Calculated properties

Q: What does r2SCAN meta-GGA give for a Nb6C5 contact on SiGe (001)?
A: The specific interfacial energy is 1.16 J m-2.

Q: What does r²SCAN+rVV10 give for Imm2 Cu2GeTe3(121) on Pnma LaGaO3(110)?
A: The shortest distance across the interface is 1.83 Å and the interface dipole is 1.61 eV.

Task: estimate the r²SCAN+rVV10 with HSE06 band edges result for the cubic TiPtSn (100)/orthorhombic CaCl2 (010) interface.
Answer: VBO (film relative to the substrate) 3.99 eV and CBO (film relative to the substrate) -1.85 eV

Task: estimate the r2SCAN meta-GGA result for largely disordered Sr on amorphous Al2O3 with 4.5 O/nm² between them (remark: a learned potential made the glass; this method failed its lab check).
Answer: effective work function (EWF) 3.148 eV

Q: What does r²SCAN+rVV10 with HSE06 band edges give for the cubic SmRh (110)/cubic Bi12GeO20 (110) interface (remark: this method failed a lab check: a barrier's change between two metals on one substrate; 4f levels left out)?
A: The hole injection barrier is 2.30 eV.

Q: What does r²SCAN+rVV10 give for a cubic TiW (100) [bcc (100)]/tetragonal Sr2ZnN2 (001) junction (remark: this method failed a lab check: work of separation)?
A: The work of separation is 2.02 J m-2.

Q: What does r²SCAN+rVV10 give for a hexagonal Zr3Al3C5 (0001)/tetragonal Sn (101) junction?
A: The work of separation is 2.00 J m-2, the shortest distance across the interface is 2.73 Å and the work function of the film minus that of the substrate is -1.32 eV.

Q: What does r²SCAN+rVV10 with HSE06 band edges give for the orthorhombic FeAl6 (100)/monoclinic HfS3 (001) interface (remark: this method failed a lab check: a barrier's change between two metals on one substrate)?
A: The electron injection barrier is 0.17 eV and the hole injection barrier is 1.77 eV.

Task: estimate the r²SCAN+rVV10 result for a cubic AlP (100)/orthorhombic Sb2Se3 (100) junction.
Answer: work of separation 0.50 J m-2, shortest distance across the interface 2.46 Å and interface dipole 0.71 eV

Task: estimate the r²SCAN+rVV10 with HSE06 band edges result for the trigonal Mg3Nb6O11 (01-12)/tetragonal InGaSb2 (001) [zincblende (100)] interface.
Answer: VBO (film relative to the substrate) -0.63 eV and CBO (film relative to the substrate) 0.44 eV

Q: What does r²SCAN+rVV10 with HSE06 band edges give for the cubic CuBr (110)/cubic Li2S (110) interface?
A: The VBO (film relative to the substrate) is 1.16 eV and the CBO (film relative to the substrate) is -0.98 eV.

Task: estimate the r²SCAN+rVV10 with HSE06 band edges result for Cr (110)/B-type pentoxide-structured Nb2O5 (100).
Answer: electron injection barrier 0.40 eV

Q: What does HSE06 hybrid DFT give for Hf impurity at the Ti site of the TiSi(101)/Si(001) heterointerface (impurity sheet density 1.69×10¹⁴ cm⁻²) (remark: an idealized interface; the same calculation in r2SCAN failed its lab check)?
A: The E_seg (relative to bulk TiSi) is -0.02 eV and the ΔΦ_Bn (doped − undoped) is -0.01 eV.

Task: estimate the r²SCAN+rVV10 result for a cubic SrMg (100)/tetragonal CaZnF4 (001) junction.
Answer: shortest distance across the interface 2.37 Å and interface dipole -0.27 eV

Task: estimate the r2SCAN meta-GGA result for Pt in place of Co at the interface of CoSi2(001) on Si(001), with half a plane of Co (1.69×10¹⁴ per cm²) (remark: an idealized interface; this method failed its lab check).
Answer: ΔΦ_Bn (doped − undoped) -0.11 eV

Q: What does r²SCAN+rVV10 with HSE06 band edges give for monolayer h-BN on Pd(100)?
A: The electron injection barrier is 2.829 eV and the hole injection barrier is 2.792 eV.

Q: What does r²SCAN with HSE06 band edges give for crystalline TiV on a-ZrO2 (remark: a learned potential made the glass; doubtful)?
A: The hole injection barrier is 4.247 eV.

Task: estimate the r2SCAN meta-GGA result for Ga replacing Si at the interface between Si(110) and SiO2, abrupt interface structure (impurity sheet density 0.8×10¹⁴ cm⁻²) (remark: includes band bending; an idealized interface; this method failed its lab check).
Answer: dopant-induced potential step at the SiO2/Si interface (positive when SiO2 bands rise relative to Si) 0.16 eV

Task: estimate the r²SCAN+rVV10 result for Pd(111) on Ta2C(01−12) (anti-CdI2 structure) (remark: this method failed its lab check).
Answer: work of separation 4.40 J m-2, W_ad (capped at 2γ_metal) 3.78 J m-2 and wetting angle 0 degrees

Task: estimate the r²SCAN with HSE06 band edges result for YRh on Si(001) (remark: this method failed its lab check).
Answer: electron injection barrier 0.06 eV and hole injection barrier 1.06 eV

Task: estimate the r²SCAN+rVV10 with HSE06 band edges result for Pm-3m TiIr3(111) on Pnnm FeP2(010) (remark: this method failed a lab check: a barrier's change between two metals on one substrate).
Answer: electron injection barrier 0.31 eV and hole injection barrier 1.30 eV

Task: estimate the r²SCAN+rVV10 result for an orthorhombic V2B3 (111)/orthorhombic Ca2Ge (001) junction (remark: this method failed a lab check: work of separation).
Answer: work of separation 1.91 J m-2

Task: estimate the r²SCAN+rVV10 result for a cubic CoAl (110)/orthorhombic Sb2S3 (100) junction.
Answer: shortest distance across the interface 2.18 Å and interface dipole 0.24 eV

Task: estimate the r²SCAN+rVV10 with HSE06 band edges result for Fddd Sc2Te3(001) on P42/mnm MgF2(101).
Answer: VBO (film relative to the substrate) 6.42 eV and CBO (film relative to the substrate) -2.89 eV